First-principles data

PBEsol on r2SCAN+rVV10 geometries run on a shorted capacitor of wurtzite AlN (0001) between SrO-ended SrNbO3(001) electrodes, 8 cation planes thick, cubic perovskite SrNbO3 strained to fit the film, abrupt single-domain model (remark: not checked against measurements; the electrode is strained by up to 5.7%; an electrode reconstructed; sensitive to spin) finished: out-of-plane electric field in the film (negative when opposite to the polarization) = -16.6 MV/cm
ωB97M-V/SMD//B3LYP-D4 run on first transition state in the aqueous cleavage of the Ti-N bond of TiF3-NH2 (a cluster model of the oxidised surface of a nitride of Ti) by F⁻, 3 further explicit waters, etchant at 1 mol/L, a path on which the metal first binds the new group; at this point: Ti-F forms finished: Wiberg bond index of the Ti–N bond to the leaving group = 0.36, q_IAO(central Ti) = 1.63 e, leaving-nitrogen IAO charge = -0.80 e, Ti-F WBO (bond being formed) = 0.08
ωB97M-V/SMD//B3LYP-D4 with no outer waters run on displacement of H2O from [In(NH2OH)2(H2O)4]³⁺ by NH2OH to form [In(NH2OH)3(H2O)3]³⁺ in aqueous solution, ligand, in any protonation state: hydroxylamine (remark: this method missed its lab check; the method's mean absolute error on like measurements is 8.1 log units) finished: lg K for complex formation at 25 °C = 2.8, standard free energy of reaction (ΔG°_r, 25 °C) = -16.1 kJ/mol
PBEsol run on polar orthorhombic (Pca21) Hf0.5Zr0.5O2 with Sc on 6.25% of the cation sites and compensating vacancies on 1.56% of the O sites, (111) film at -3% biaxial strain, one quasi-random Hf15Zr15Sc2O63 cell, lowest unconstrained path found for polarization reversal in 32 formula units (remark: not checked against measurements; the path passes a structure below both polar states; its saddle is one of uniform reversal) finished: ferroelectric switching barrier = 14.4 meV per formula unit